First-principles data

otherwise clean Si(001)-2×1 with rebonded SB steps, reaction Cl* + H* → HCl(g) (recombinative desorption) at the two atoms of the upper terrace's last dimer (Ge-Cl and Ge-H), 4.73 nm² cell by rev-vdW-DF2//r²SCAN+rVV10 (remark: not checked against measurements; a structure isn't fully relaxed; the steps were kept buckled, though a level form with spins is lower in some methods) → reaction energy (to the separated products) 1.60 eV, reaction energy (to the adsorbed products, before desorption) 1.41 eV, desorption energy of the gaseous product 0.19 eV